formula  symmetry  system  method  remark  result  expt.
rhombohedral Sc8Bi3AsTe4  R-3m, rhombohedral  Bi_Te (q = 0) (site 1 of 2), 32-atom cell, from the pure elements  DFT-r2SCAN  -  formation energy 1.05 eV  -
CuAl4  R-3m  (10-11) surface, 9.7 Å film  DFT-PBEsol  -  work function 4.19 eV  -
tetragonal CuHg2GaTe4  I-4, tetragonal  Zn_Cu, 1 in 5  optB86b-vdW  doubtful: it includes the strain energy of another functional's geometry  substitution energy -0.29 eV  -
orthorhombic HgNO3I  Pnma, orthorhombic  Cu_i (q = 0), 48-atom cell, from the pure elements  vdW-DF2  doubtful: it includes the strain energy of another functional's geometry  formation energy 1.31 eV  -
YScCS  R3m  -  DFT-r2SCAN  -  calculated gap between filled and empty levels 0.039 eV  -
hexagonal Ag3Cu  P63/mmc, hexagonal  -  DFT-r2SCAN  -  formation energy 0.09 eV per atom  -
monoclinic CaMnF6  C2/m, monoclinic  (100) slab, 3.9 Å film  HSEsol  -  electron affinity 5.38 eV  -
trigonal Ti3Ta4SiC4  P3m1, trigonal  Hf_Ta (site 1 of 4), 1 in 16  DFT-PBEsol  -  substitution energy -0.33 eV  -
La2IrPd  P4/mmm  -  PET-OMAD-S (machine-learned potential)  -  formation energy -0.76 eV per atom  -
chalcopyrite CGSe  -  -  LDA+U  -  calculated smallest direct gap 0.567 eV  band gap 1.68 eV (bulk)
triclinic Hf3Zr2S6Te4  P1, triclinic  V_Te (q = 0) (site 3 of 4), 30-atom cell, from the pure elements  rVV10  doubtful: it relaxed to a cell whose proportions differ from the given one's by over 8%  formation energy 2.51 eV  -
tetragonal CoAg2Al2  I4mm, tetragonal  In_Al (12-fold site), 1 in 10  PET-OMat-S (machine-learned potential)  -  substitution energy 0.50 eV  -
CdHgSeTe  P2  Li substituting for Hg (next to 2 Se and 2 Te), 1 in 6  DFT-HSE06  -  calculated widest gap near the Fermi level 0.769 eV; calculated gap between filled and empty levels 0.000 eV  -
tetragonal TiPtPdAu  I-4m2, tetragonal  (100) slab, 7.9 Å film  DFT-HSE06  -  work function 4.67 eV  -
trigonal Ir2Pt  P-3m1, trigonal  Ni_Pt, 1 in 9  PBEsol+DMFT  -  largest lasting moment of a d shell in the paramagnet 0.301 μB; largest instantaneous moment of a d shell 1.055 μB  -
Ba3Mg2In7  R-3m  -  DFT-PBEsol  -  density of states within about 0.4 eV of the Fermi level 0.468 states/eV per atom; shear modulus (Hill average) 24.19 GPa; Young's modulus (Hill average) 60.24 GPa; elastic constant C11 68.68 GPa; elastic constant C12 21.04 GPa; elastic constant C13 26.35 GPa  -